compound  case  method  remark  principal ²⁷Al hyperfine value (smallest in size) [MHz]  principal ²⁷Al hyperfine value (middle in size) [MHz]  principal ²⁷Al hyperfine value (largest in size) [MHz]
aluminum nitride  gallium on the aluminum site paired with hafnium on the aluminum site, charge 0, spin 1/2, about C1 symmetry, nucleus: Al with 4 N at 1.87 to 1.90 Å, 5.33 Å from the atom with the most spin  HSE06 hybrid DFT  the isotropic part lacks core polarization  24.0  24.1  27.7
alpha-aluminum oxide  gallium on the aluminum site paired with yttrium on the aluminum site, charge -1, spin 1/2, about C1 symmetry, nucleus: Al with 6 O at 1.70 to 2.05 Å, 3.82 Å from the atom with the most spin  HSE06 hybrid DFT  this charge is never the stable one; the isotropic part lacks core polarization  23.6  24.0  28.0